Relaxed structures from a DFT study of one N2 molecule in amorphous SnO2

They can include metastable forms, forms that only their symmetry keeps from distorting, and reference structures, such as a clean host or a free molecule. Many lattices were held, and may come from another functional. Learned potentials proposed many of the starting structures, and made any amorphous part.

A cell of the film with one added N2 (2 N, 70 O and 35 Sn atoms), relaxed in r2SCAN+rVV10:
107
Lattice="11.4006 0.1175 -0.2385 0.1139 10.7982 -0.2036 -0.2348 -0.2068 10.6589" pbc="T T T"
O 4.079 7.963 -0.224
O 1.555 6.594 -0.075
Sn 7.814 7.222 -0.077
O 6.721 8.946 -0.089
Sn 2.223 8.483 0.04
O 2.982 10.517 0.007
O 6.86 1.014 0.114
O 4.117 4.742 0.089
Sn 10.524 9.815 0.434
O 0.152 4.231 0.509
Sn 2.183 4.848 0.624
O 9.716 6.162 0.756
Sn 5.874 4.408 0.96
O 9.642 2.254 1.239
O 7.561 3.422 1.158
O 6.909 6.082 1.184
Sn 7.147 10.456 1.236
Sn 0.251 2.327 1.34
Sn 3.687 1.187 1.437
O 2.231 2.744 1.462
O 0.941 8.755 1.745
O 9.07 9.879 1.758
O 0.156 0.401 1.939
O 5.031 2.53 2.099
O 5.277 10.546 2.068
O 3.386 7.325 2.261
O 1.343 5.495 2.443
Sn 10.697 5.47 2.381
N 6.194 7.796 2.389
N 6.967 8.587 2.54
O 4.861 4.909 2.621
Sn 8.461 2.837 2.85
O 11.304 3.551 2.864
O 7.5 0.926 3.092
O 2.895 0.332 3.157
Sn 1.633 7.341 3.158
O 9.063 4.837 3.391
O 11.017 7.219 3.445
Sn 1.106 10.537 3.396
Sn 4.647 6.563 3.646
Sn 4.97 3.332 3.966
Sn 4.692 10.413 4.046
O 9.735 1.891 4.132
O 6.996 3.538 4.106
O 10.771 10.11 4.139
O 6.787 6.598 4.265
O 1.861 8.96 4.319
Sn 8.768 0.079 4.39
O 4.827 8.419 4.397
O 3.016 3.357 4.736
O 8.5 8.927 4.761
O 1.047 1.326 4.853
O 4.747 1.533 4.928
Sn 11.303 3.172 4.87
O 2.834 6.682 4.859
O 4.849 5.095 5.14
Sn 7.925 5.093 5.144
Sn 10.461 8.371 5.097
O 0.652 4.964 5.4
O 6.213 10.1 5.475
Sn 6.527 8.059 5.703
O 3.385 10.382 5.722
O 9.567 3.872 5.843
Sn 2.825 1.602 5.874
Sn 2.987 4.926 6.025
O 8.142 0.867 6.148
O 9.748 6.776 6.154
Sn 2.798 8.36 6.228
O 0.765 7.876 6.368
O 1.491 2.97 6.696
O 7.182 3.825 6.739
O 7.25 6.369 6.673
O 4.77 7.772 6.885
Sn 0.291 5.975 7.15
O 10.113 9.418 7.114
Sn 8.712 2.587 7.187
O 10.494 1.644 7.337
Sn 6.751 -0.021 7.451
O 2.271 6.075 7.46
O 7.413 8.827 7.515
O 4.419 4.466 7.559
O 3.766 1.721 7.678
O 11.095 4.421 8
Sn 6.341 5.097 8.016
Sn 9.153 7.807 7.976
O 1.383 0.534 8.07
O 2.859 8.97 8.209
O 7.365 1.579 8.401
O 5.242 10.229 8.388
Sn 10.929 -0.032 8.521
Sn 0.674 2.562 8.481
O 10.82 6.839 8.588
Sn 3.188 0.122 8.928
O 8.346 5.956 8.935
Sn 4.931 8.275 8.92
Sn 4.028 3.248 9.092
O 9.049 3.34 9.181
O 5.978 6.619 9.213
O 2.068 3.603 9.409
O 6.012 3.731 9.556
Sn 10.115 5.15 9.629
O 9.361 0.135 9.864
O 0.306 9.233 9.884
O 9.088 8.267 9.995
O 0.134 1.483 10.08
O 3.947 1.557 10.197
Sn 8.147 1.92 10.301

A cell of the film with one added N2 (2 N, 70 O and 35 Sn atoms), relaxed in r2SCAN+rVV10:
107
Lattice="10.9982 0.0395 -0.393 0.0413 11.0109 -0.1731 -0.3958 -0.1742 11.2457" pbc="T T T"
Sn 7.737 5.009 -0.221
Sn 5.087 8.891 -0.178
O 4.201 10.766 -0.126
Sn 1.039 2.132 0.145
O 2.036 6.356 0.112
O 8.104 6.827 0.444
O 9.639 8.787 0.706
Sn 7.637 1.903 0.751
O 3.47 4.252 0.76
O 1.891 8.913 0.881
O 7.678 10.961 0.891
O 5.677 2.214 1.046
O 5.032 7.022 1.033
O 1.195 0.374 1.096
Sn 1.015 5.091 1.258
O 7.754 4.007 1.551
Sn 3.099 10.794 1.556
O 10.293 5.527 1.659
O 4.659 9.425 1.793
O 1.048 3.07 1.881
Sn 0.299 9.61 1.936
Sn 9.334 7.251 2.088
O 10.011 0.061 2.556
O 3.661 1.497 2.65
Sn 4.434 7.762 2.836
Sn 7.984 10.609 2.814
O 7.737 1.872 2.892
O 2.085 5.08 2.965
O 7.825 8.559 2.968
O 1.97 10.183 3.095
Sn 5.58 2.086 3.34
O -0.08 8.157 3.308
Sn 2.39 3.062 3.429
Sn 8.411 3.971 3.47
O 8.406 6.029 3.48
O 2.584 7.553 3.487
O 6.043 0.031 3.621
O 10.192 3.033 3.717
O 4.236 3.681 3.837
O 5.639 6.596 3.898
Sn 10.528 1 4.248
O 6.592 3.709 4.249
O 1.554 1.552 4.402
O 4.324 9.025 4.473
Sn 1.83 6.109 4.659
Sn 7.424 7.375 4.662
Sn 2.289 9.297 4.841
O 8.779 0.016 4.882
Sn 5.249 4.965 5.103
O 1.789 3.994 5.295
Sn 5.339 10.536 5.312
O 5.166 1.578 5.37
O -0.012 5.857 5.426
O 0.742 10.53 5.449
O 9.139 8.014 5.472
O 8.832 4.117 5.622
O 6.841 9.161 5.593
O 3.486 5.807 5.847
O 1.607 7.784 5.934
Sn -0.179 3.865 5.997
O 6.823 5.969 6.081
O 3.347 10.644 6.097
Sn 1.848 1.077 6.407
Sn 8.665 9.799 6.368
O -0.072 1.903 6.455
O 5.001 4.119 6.949
Sn -0.163 7.359 6.864
O 10.566 9.311 7.003
O 3.185 2.372 7.11
O 6.126 0.203 7.302
Sn 5.31 2.143 7.326
Sn 2.936 4.374 7.307
N 4.814 7.741 7.307
Sn 7.98 4.855 7.362
O 9.595 6.144 7.457
O 9.137 0.381 7.736
O 0.931 4.311 7.693
O 7.13 2.928 7.786
N 5.061 6.982 8.082
O 7.949 8.951 8.218
O 1.46 0.712 8.346
O 9.507 3.7 8.259
O 0.977 6.836 8.593
Sn 8.602 1.995 8.875
O 4.603 9.771 8.93
Sn 6.537 10.201 8.904
Sn -0.082 10.539 8.893
O 4.624 1.642 9.235
Sn -0.165 5.147 9.22
O 7.637 5.728 9.206
O 3.205 4.471 9.291
Sn 3.095 0.099 9.44
O 1.698 9.666 9.456
O 10.296 9.067 9.705
O 10.28 1.183 9.83
O 7.266 0.815 9.901
O 3.373 7.561 10.093
Sn 8.59 7.837 10.114
O 10.189 6.525 10.223
Sn 1.117 7.915 10.333
O 6.575 8.745 10.384
O 2.456 1.693 10.654
O 8.215 2.985 10.656
O 5.397 4.511 10.659
Sn 4.126 2.868 10.819
O 0.281 3.876 10.762
Sn 3.594 5.706 10.909

A cell of the film with one added N2 (2 N, 70 O and 35 Sn atoms), relaxed in r2SCAN+rVV10:
107
Lattice="10.9982 0.0395 -0.393 0.0413 11.0109 -0.1731 -0.3958 -0.1742 11.2457" pbc="T T T"
Sn 7.696 4.972 -0.154
O 4.318 10.712 -0.15
O 2.17 6.528 0.018
Sn 1.107 2.196 0.079
Sn 5.476 8.984 0.223
Sn 7.178 1.436 0.445
O 8.22 6.781 0.489
O 3.47 4.473 0.69
O 9.608 8.828 0.72
N 9.574 1.808 0.903
O 5.487 2.313 0.884
O 1.807 8.98 0.887
O 6.97 10.492 0.93
O 1.181 0.453 1.066
N 9.928 2.827 1.201
O 5.2 7.074 1.232
Sn 1.387 5.145 1.261
Sn 3.063 10.781 1.49
O 7.82 4.136 1.644
O 10.7 5.714 1.735
O 1.361 3.113 1.821
O 4.513 9.434 1.975
Sn 0.246 9.687 1.952
Sn 9.453 7.252 2.101
O 7.513 1.612 2.521
O 9.866 0.042 2.576
O 3.691 1.428 2.695
Sn 7.863 10.52 2.804
Sn 4.409 7.715 2.973
O 10.873 8.367 3.007
O 7.791 8.504 2.965
O 2.32 5.067 3.055
O 1.918 10.267 3.08
Sn 5.586 1.995 3.382
O 2.492 7.569 3.437
Sn 2.479 3.02 3.486
Sn 8.424 4.09 3.515
O 8.54 6.089 3.547
O 6.039 10.965 3.568
O 10.096 2.997 3.757
O 4.335 3.631 3.858
O 5.687 6.511 3.934
Sn 10.443 0.985 4.285
O 6.69 3.553 4.309
O 1.471 1.591 4.406
O 4.266 8.873 4.645
Sn 1.869 6.109 4.691
Sn 7.438 7.368 4.7
Sn 2.187 9.305 4.788
O 8.684 0.046 4.874
Sn 5.311 4.907 5.144
O 1.818 3.979 5.34
O 5.075 1.544 5.391
O 0.03 5.85 5.45
Sn 5.265 10.471 5.372
O 0.663 10.552 5.444
O 9.165 8.034 5.46
O 6.811 9.113 5.603
O 8.868 4.186 5.676
O 3.535 5.807 5.871
O 1.608 7.796 5.937
Sn -0.16 3.869 6.023
O 3.259 10.67 5.972
O 6.834 5.954 6.136
Sn 8.662 9.816 6.345
Sn 1.817 1.098 6.405
O -0.103 1.914 6.485
Sn -0.156 7.38 6.875
O 5.014 4.091 6.976
O 10.575 9.331 7.008
O 6.266 0.212 7.212
O 3.167 2.365 7.157
Sn 5.325 2.112 7.314
Sn 2.945 4.373 7.299
Sn 8 4.866 7.431
O 9.617 6.156 7.489
O 9.142 0.404 7.718
O 7.172 2.887 7.679
O 0.933 4.304 7.731
O 7.97 8.867 8.072
O 1.493 0.673 8.338
O 9.462 3.729 8.426
O 4.51 9.857 8.451
O 0.997 6.884 8.6
Sn 6.448 9.975 8.688
Sn 8.529 1.963 8.884
Sn -0.091 10.589 8.874
O 4.72 1.684 9.237
Sn -0.135 5.179 9.244
O 3.245 4.563 9.275
O 7.672 5.747 9.276
Sn 3.135 0.039 9.445
O 1.664 9.686 9.522
O 10.198 9.164 9.706
O 10.306 1.286 9.767
O 7.346 0.449 9.886
Sn 8.574 7.806 10.108
O 10.253 6.623 10.216
O 3.859 7.784 10.19
O 6.617 8.569 10.178
Sn 0.956 7.984 10.354
O 7.588 2.846 10.506
O 2.51 1.71 10.597
Sn 4.053 3.058 10.652
O 5.374 4.677 10.66
O 0.359 3.966 10.801
Sn 3.754 5.95 10.885

A cell of the film with one added N2 (2 N, 70 O and 35 Sn atoms), relaxed in r2SCAN+rVV10:
107
Lattice="10.9982 0.0395 -0.393 0.0413 11.0109 -0.1731 -0.3958 -0.1742 11.2457" pbc="T T T"
Sn 5.243 8.755 -0.271
O 9.556 2.293 -0.091
Sn 7.228 5.358 -0.042
O 4.348 10.696 -0.003
O 2.281 6.444 0.232
Sn 0.719 2.122 0.263
O 5.639 6.677 0.371
O 8.502 6.692 0.605
O 3.54 4.286 0.653
Sn 7.808 1.792 0.837
O 9.78 8.745 0.805
O 1.859 8.973 0.94
O 7.642 10.86 0.99
O 1.06 0.385 1.196
O 5.793 2.162 1.185
O 7.908 3.946 1.301
Sn 1.45 5.039 1.319
Sn 3.048 10.74 1.486
O 4.639 8.977 1.662
O 1.115 3.104 1.968
Sn 0.298 9.728 2.031
Sn 9.582 7.261 2.253
O 9.933 0.122 2.619
O 3.661 1.441 2.608
O 0.137 5.848 2.634
Sn 7.958 10.489 2.889
O 7.743 1.85 2.97
O 2.617 4.992 2.99
Sn 4.327 7.654 3.017
O 7.908 8.448 3.009
O 2.063 10.21 3.132
Sn 5.591 1.965 3.382
Sn 8.361 3.894 3.402
O 8.502 5.932 3.443
O 2.423 7.54 3.416
O 6.001 10.893 3.408
Sn 2.424 2.954 3.5
O -0.099 8.455 3.571
O 10.116 3.01 3.781
O 5.673 6.461 3.781
O 6.495 3.818 3.972
O 4.213 3.32 4.224
Sn 10.455 0.959 4.347
O 1.471 1.505 4.42
Sn 1.58 6.015 4.44
O 4.273 8.89 4.557
Sn 7.447 7.267 4.659
Sn 2.19 9.222 4.85
O 8.766 10.953 4.783
Sn 5.217 4.887 5.116
O 1.614 3.987 5.214
Sn 5.336 10.454 5.353
O 5.525 1.487 5.451
O -0.147 5.808 5.488
O 9.109 7.916 5.542
O 0.723 10.501 5.487
O 6.821 9.082 5.554
Sn 10.687 3.861 5.651
O 3.421 5.729 5.687
O 8.7 4.018 5.768
O 1.558 7.652 5.893
O 3.366 10.642 5.963
O 6.789 5.926 6.082
Sn 1.874 1.046 6.383
Sn 8.623 9.704 6.424
O -0.098 1.849 6.526
Sn -0.171 7.278 6.924
O 3.219 2.386 6.963
O 5.037 4.105 6.991
O 10.568 9.258 6.987
Sn 2.859 4.367 7.143
N 4.692 7.8 7.264
O 6.053 0.118 7.416
Sn 5.344 2.121 7.404
Sn 7.913 4.842 7.521
O 9.557 6.113 7.597
O 0.839 4.259 7.674
O 9.017 0.255 7.884
O 7.148 2.886 7.999
N 4.937 6.975 7.968
O 7.91 8.859 8.183
O 1.67 0.476 8.251
O 9.399 3.767 8.578
O 0.985 6.822 8.633
Sn 0.005 10.477 8.835
Sn 8.725 1.93 9.037
Sn 6.668 10.206 8.975
O 3.008 4.594 9.083
O 4.737 9.702 9.099
O 4.49 1.588 9.267
Sn -0.107 5.109 9.292
O 7.527 5.832 9.366
Sn 3.138 0.018 9.56
O 1.715 9.64 9.601
O -0.292 1.3 9.742
O 10.281 9.085 9.716
O 7.184 0.933 10.006
O 3.379 7.58 10.069
Sn 8.7 7.774 10.211
O 10.373 6.548 10.317
O 5.358 4.115 10.381
Sn 1.124 7.88 10.422
O 6.796 8.731 10.459
Sn 3.66 5.63 10.608
O 2.369 1.532 10.887
O 0.414 3.926 10.864
Sn 4.104 2.613 11.029

A cell of the film with one added N2 (2 N, 70 O and 35 Sn atoms), relaxed in r2SCAN+rVV10:
107
Lattice="10.9982 0.0395 -0.393 0.0413 11.0109 -0.1731 -0.3958 -0.1742 11.2457" pbc="T T T"
O 9.558 2.152 -0.116
O 4.249 10.932 -0.081
O 2.072 6.463 0.037
Sn 0.673 2.141 0.183
O 8.006 6.821 0.529
O 9.635 8.736 0.568
Sn 7.767 1.825 0.768
O 3.329 4.293 0.751
O 1.755 8.941 0.859
O 7.48 10.914 0.918
O 1.038 0.379 1.06
O 5.76 2.334 1.083
Sn 1.182 5.104 1.244
Sn 6.778 5.468 1.224
O 5.075 6.588 1.346
Sn 2.983 10.788 1.461
O 7.966 3.904 1.565
O 4.492 9.215 1.595
O 10.597 5.757 1.815
O 1.013 3.117 1.889
Sn 0.171 9.719 1.876
Sn 9.381 7.318 2.028
O 9.88 0.147 2.509
O 3.606 1.502 2.55
Sn 7.887 10.588 2.822
Sn 4.299 7.72 2.854
O 7.771 8.542 2.924
O 7.689 1.814 2.971
O 2.275 5.08 2.958
O 10.747 8.457 2.975
O 1.916 10.217 3.031
O 8.132 5.973 3.189
Sn 5.528 2.054 3.278
O 5.922 10.973 3.322
Sn 2.35 3.041 3.391
O 2.42 7.557 3.428
Sn 8.403 3.846 3.561
O 10.188 2.998 3.748
O 6.463 3.888 3.907
O 5.53 6.602 3.938
O 4.162 3.529 4.01
Sn 10.473 0.968 4.248
O 1.492 1.539 4.33
O 4.249 8.989 4.419
Sn 1.791 6.055 4.635
Sn 7.344 7.367 4.597
Sn 2.2 9.291 4.756
O 8.725 -0.016 4.867
Sn 5.201 4.944 5.109
Sn 5.294 10.55 5.232
O 5.418 1.606 5.342
O 1.713 3.98 5.257
O -0.075 5.84 5.361
O 9.056 7.931 5.448
O 0.716 10.541 5.407
O 6.772 9.173 5.488
Sn 10.785 3.899 5.643
O 8.769 4.112 5.614
O 3.451 5.794 5.864
O 1.582 7.764 5.883
O 3.348 10.703 5.878
O 6.799 5.948 5.996
Sn 1.881 1.12 6.289
Sn 8.601 9.754 6.32
O -0.071 1.887 6.461
Sn -0.174 7.343 6.808
O 10.535 9.295 6.876
O 3.243 2.391 6.996
O 5.047 4.15 6.981
O 6.021 0.203 7.287
Sn 5.365 2.165 7.334
Sn 2.958 4.368 7.311
Sn 7.934 4.969 7.399
O 9.68 6.064 7.375
O 9.037 0.322 7.722
O 0.959 4.308 7.688
O 7.189 2.942 7.802
O 1.628 0.486 8.131
O 7.846 8.975 8.069
O 9.479 3.753 8.273
O 0.983 6.884 8.579
Sn -0.019 10.52 8.731
Sn 6.593 10.293 8.844
Sn 8.726 1.958 8.888
O 7.462 6.252 8.892
O 4.631 9.854 8.983
O 4.538 1.717 9.249
Sn -0.125 5.159 9.216
O 3.253 4.444 9.281
Sn 3.058 0.178 9.48
O 1.704 9.663 9.544
O -0.308 1.352 9.635
O 10.161 9.167 9.568
O 7.184 0.979 9.87
Sn 8.437 7.716 9.956
O 10.193 6.616 10.147
O 3.774 7.492 10.082
N 7.559 3.787 10.322
Sn 0.849 7.962 10.341
O 6.678 8.857 10.346
N 8.333 4.586 10.412
O 2.287 1.702 10.712
O 0.269 3.951 10.778
Sn 4.005 2.824 10.909
O 5.312 4.549 10.911
Sn 3.573 5.711 10.851
Sn 4.776 8.933 10.914
